DFT results

tetragonal Pb₂NbTiO₆ [P4/mmm], +1% uniaxial strain along [110] by DFT (PBE) => mean density of states in a window of roughly ±0.2 eV centred on E_F 0.255 states/eV per atom, largest local magnetic moment (spin contribution) 0.059 μ_B, ΔE vs. the undeformed cell 0.619 meV atom⁻¹, stress along the uniaxial loading direction (positive for tension) 1.661 GPa
TaSSe, sheet, +1% biaxial strain in its plane by DFT (PBEsol) => mean density of states in a window of roughly ±0.2 eV centred on E_F 0.796 states/eV per atom, ΔE vs. the undeformed cell 2.643 meV atom⁻¹, avg. in-plane σ_2D (tension > 0) 1.448 N/m
NiCu [Pm-3m] by DFT (PBE) (remark: doubtful) => mean density of states in a window of roughly ±0.2 eV centred on E_F 1.181 states/eV per atom, spin polarisation in the vicinity of the Fermi level -55.54 %
monoclinic Ni₂Cu₃ [C2/m] by DFT (PBE) (remark: doubtful) => mean density of states in a window of roughly ±0.2 eV centred on E_F 0.747 states/eV per atom
rhombohedral ZrNbC₂ [R-3m] by DFT (PBEsol) => mean density of states in a window of roughly ±0.2 eV centred on E_F 0.314 states/eV per atom, mean carrier speed at the Fermi energy 6.334 10⁵ m/s, polarization-averaged intraband plasma energy 5.566 eV, ħω_p,ab 5.407 eV, Drude plasma energy ħω_p along the c axis 5.871 eV, product of resistivity and electron mean free path, averaged over directions 10.81 10⁻¹⁶ Ω m²
tetragonal Pt₂Ni₂GeSi₃ [P4mm], -2% biaxial strain in the (001) plane by DFT (r2SCAN) => mean density of states in a window of roughly ±0.2 eV centred on E_F 0.283 states/eV per atom
AgCuIn [R3m] by DFT (LDA) (remark: doubtful) => mean density of states in a window of roughly ±0.2 eV centred on E_F 0.315 states/eV per atom
hexagonal CrFeGe [P-62m] by DFT (r2SCAN) => mean density of states in a window of roughly ±0.2 eV centred on E_F 1.109 states/eV per atom, spin polarisation in the vicinity of the Fermi level -16.03 %, largest local magnetic moment (spin contribution) 2.564 μ_B
rhombohedral Zr₅CO₄ [R-3m], at 6 GPa by DFT (LDA) => mean density of states in a window of roughly ±0.2 eV centred on E_F 0.351 states/eV per atom
tetragonal Nb₃RuCN₂ [I4mm], at 6 GPa by DFT (PBEsol) => mean density of states in a window of roughly ±0.2 eV centred on E_F 0.551 states/eV per atom
hexagonal GeTe [P6₃/mmc] by DFT (PBEsol) => mean density of states in a window of roughly ±0.2 eV centred on E_F 0.163 states/eV per atom, mean carrier speed at the Fermi energy 6.557 10⁵ m/s, relative energy (rocksalt phase = 0) 59.17 meV atom⁻¹
cubic RuRhAl₂ [Fm-3m], on the lattice of RuCoAl2 by DFT (PBEsol) => mean density of states in a window of roughly ±0.2 eV centred on E_F 0.270 states/eV per atom, mean carrier speed at the Fermi energy 8.317 10⁵ m/s
trigonal Zr₄Al₂CN [P-3m1], on the lattice of Ti4Al2CN by DFT (PBEsol) => mean density of states in a window of roughly ±0.2 eV centred on E_F 0.489 states/eV per atom
monoclinic Cr₃Fe₃GaBi [Pm] by DFT (PBEsol) => mean density of states in a window of roughly ±0.2 eV centred on E_F 0.888 states/eV per atom, spin polarisation in the vicinity of the Fermi level 26.85 %, largest local magnetic moment (spin contribution) 1.989 μ_B
tetragonal Rb₄Cd₂CS₂ [P4/mmm] by DFT (r2SCAN) => mean density of states in a window of roughly ±0.2 eV centred on E_F 0.583 states/eV per atom
rhombohedral HfNb₃N₄ [R-3m] by PW91 => mean density of states in a window of roughly ±0.2 eV centred on E_F 0.431 states/eV per atom
Pt2Ir2SiGe3 [Pm], on the lattice of Pt2Ni2SiGe3 by revTPSS => mean density of states in a window of roughly ±0.2 eV centred on E_F 0.157 states/eV per atom
Ir2Ni2SiGe3 [Pm], at 8 GPa by TPSS (remark: doubtful: the k-mesh, or the interpolation on it, may be too coarse) => mean density of states in a window of roughly ±0.2 eV centred on E_F 0.332 states/eV per atom
tetragonal InSb [P4/mmm], started as P4/mmm by optB88-vdW => mean density of states in a window of roughly ±0.2 eV centred on E_F 0.541 states/eV per atom, mean carrier speed at the Fermi energy 8.882 10⁵ m/s
orthorhombic PtNiSi₂ [Pmc2₁] by DFT (PBE) => mean density of states in a window of roughly ±0.2 eV centred on E_F 0.247 states/eV per atom
cubic CuZnAs [F-43m], -2% biaxial strain in the (001) plane by DFT (PBEsol) => mean density of states in a window of roughly ±0.2 eV centred on E_F 0.125 states/eV per atom, ΔE vs. the undeformed cell 2.384 meV atom⁻¹, average in-plane stress (tensile positive) -1.192 GPa
rhombohedral MoV₄C₅ [R-3m], at 8 GPa by DFT (PBEsol) => mean density of states in a window of roughly ±0.2 eV centred on E_F 0.565 states/eV per atom
cubic Cd₂Bi [Fd-3m] by TPSS => mean density of states in a window of roughly ±0.2 eV centred on E_F 0.469 states/eV per atom
CsCl-type RuAl, +1% biaxial strain in the (111) plane by DFT (PBEsol) => mean density of states in a window of roughly ±0.2 eV centred on E_F 0.793 states/eV per atom, mean carrier speed at the Fermi energy 5.569 10⁵ m/s, ΔE vs. the undeformed cell 3.641 meV atom⁻¹, average in-plane stress (tensile positive) 4.332 GPa
monoclinic HfZrSiGe [Pm], +2% biaxial strain in the (001) plane, other dimensions held by DFT (r2SCAN) => mean density of states in a window of roughly ±0.2 eV centred on E_F 0.306 states/eV per atom, ΔE vs. the undeformed cell 14.20 meV atom⁻¹, average in-plane stress (tensile positive) 6.208 GPa
monoclinic RuNi₃Si₄ [Pm], +1% biaxial strain in the (001) plane, other dimensions held by DFT (r2SCAN) => mean density of states in a window of roughly ±0.2 eV centred on E_F 0.216 states/eV per atom
cubic CaIn [Pm-3m], -1% uniaxial strain along [111] by PW91 => mean density of states in a window of roughly ±0.2 eV centred on E_F 0.488 states/eV per atom, mean carrier speed at the Fermi energy 8.921 10⁵ m/s, ΔE vs. the undeformed cell 0.702 meV atom⁻¹, stress along the uniaxial loading direction (positive for tension) -0.788 GPa
hexagonal Cd₂BiCl [P-6m2] by DFT (r2SCAN) => mean density of states in a window of roughly ±0.2 eV centred on E_F 0.231 states/eV per atom, mean carrier speed at the Fermi energy 4.733 10⁵ m/s
rock-salt AlP [Fm-3m] by LAK => mean density of states in a window of roughly ±0.2 eV centred on E_F 0.258 states/eV per atom, mean carrier speed at the Fermi energy 6.214 10⁵ m/s, relative energy vs. the wurtzite polymorph 493.3 meV atom⁻¹
PdFePtNi [Pmmm] by DFT (PBE) => mean density of states in a window of roughly ±0.2 eV centred on E_F 0.858 states/eV per atom, spin polarisation in the vicinity of the Fermi level -60.68 %, largest local magnetic moment (spin contribution) 3.160 μ_B
WReTe4, sheet by DFT (PBEsol) => mean density of states in a window of roughly ±0.2 eV centred on E_F 0.352 states/eV per atom
gamma′-TaCo₃ by PW91 => mean density of states in a window of roughly ±0.2 eV centred on E_F 1.027 states/eV per atom, mean carrier speed at the Fermi energy 2.490 10⁵ m/s, Voigt–Reuss–Hill shear modulus 134.6 GPa, E_Hill 343.1 GPa, single-crystal elastic constant C11 374.3 GPa, single-crystal elastic constant C12 193.8 GPa